Within r2SCAN, Ca2Au3As (Fmmm) is found to have a wavelength of the reflectance dip of 410 nm and a reflectivity at the bottom of the spectral dip of 36 %. Within r2SCAN, La3Al4Si2 (C2/m) is found to have a wavelength of the reflectance dip of 470 nm and a reflectivity at the bottom of the spectral dip of 43 %. RbCuBr3 (I4/mmm) was studied in r²SCAN+U+rVV10, where its wavelength of the reflectance dip equals 410 nm and its reflectivity at the bottom of the spectral dip equals 2 %. TaPd5Al4 (P4/mmm) was studied in r2SCAN, where its wavelength of the reflectance dip equals 460 nm and its reflectivity at the bottom of the spectral dip equals 29 %. Within r²SCAN+rVV10, rock-salt PrP is found to have a wavelength of the reflectance dip of 530 nm and a reflectivity at the bottom of the spectral dip of 32 %. Within r2SCAN, TiMoGa6 (P4/mmm) is found to have a wavelength of the reflectance dip of 650 nm and a reflectivity at the bottom of the spectral dip of 52 %. Sr4P (Pm-3m) was studied in r²SCAN+rVV10, where its wavelength of the reflectance dip equals 630 nm and its reflectivity at the bottom of the spectral dip equals 29 %. Hf2TaPt9 (P4/mmm) was studied in r2SCAN, where its wavelength of the reflectance dip equals 540 nm and its reflectivity at the bottom of the spectral dip equals 52 %. MgHfRhZn (F-43m) was studied in r2SCAN, where its wavelength of the reflectance dip equals 600 nm and its reflectivity at the bottom of the spectral dip equals 30 %. Within r2SCAN, Ba2Cu3AgAs4 (P-4m2) is found to have a wavelength of the reflectance dip of 590 nm and a reflectivity at the bottom of the spectral dip of 26 %. Within r2SCAN, Ba2CaPt4Sn3 (P-4m2) is found to have a wavelength of the reflectance dip of 460 nm and a reflectivity at the bottom of the spectral dip of 33 %. Within r²SCAN+rVV10, LaSe2 (P4/nmm) is found to have a wavelength of the reflectance dip of 520 nm and a reflectivity at the bottom of the spectral dip of 15 %. Within r2SCAN, Zr4N3 (I4/mmm) is found to have a wavelength of the reflectance dip of 490 nm and a reflectivity at the bottom of the spectral dip of 48 %. Within r2SCAN, Y2Pt4GaSn3 (P-4m2) is found to have a wavelength of the reflectance dip of 440 nm and a reflectivity at the bottom of the spectral dip of 39 %. Sc6AuP2Se3 (C2/m) was studied in r2SCAN, where its wavelength of the reflectance dip equals 520 nm and its reflectivity at the bottom of the spectral dip equals 26 %. Within r2SCAN, Ca4AlSn3 (I4/mcm) is found to have a wavelength of the reflectance dip of 720 nm and a reflectivity at the bottom of the spectral dip of 45 %. Y3RhIr2In2Ge (Amm2) was studied in r2SCAN, where its wavelength of the reflectance dip equals 600 nm and its reflectivity at the bottom of the spectral dip equals 45 %. Ag7S2F2 (C2/m) was studied in r2SCAN, where its wavelength of the reflectance dip equals 670 nm and its reflectivity at the bottom of the spectral dip equals 23 %. Within r2SCAN, Sr2Mg6Si3 (P-62m) is found to have a wavelength of the reflectance dip of 740 nm and a reflectivity at the bottom of the spectral dip of 43 %. Within r2SCAN, SrPdAlSi2 (I-4m2) is found to have a wavelength of the reflectance dip of 590 nm and a reflectivity at the bottom of the spectral dip of 41 %. Within r2SCAN, Zr2SeS2 (C2/m) is found to have a wavelength of the reflectance dip of 510 nm and a reflectivity at the bottom of the spectral dip of 21 %. Within r2SCAN, V3CoNi2 (P4/mmm) is found to have a wavelength of the reflectance dip of 440 nm and a reflectivity at the bottom of the spectral dip of 59 %. Within r2SCAN, Y2Pd6P (Fm-3m) is found to have a wavelength of the reflectance dip of 660 nm and a reflectivity at the bottom of the spectral dip of 31 %. YRu2Ga2B (P4/mmm) was studied in r2SCAN, where its wavelength of the reflectance dip equals 480 nm and its reflectivity at the bottom of the spectral dip equals 37 %.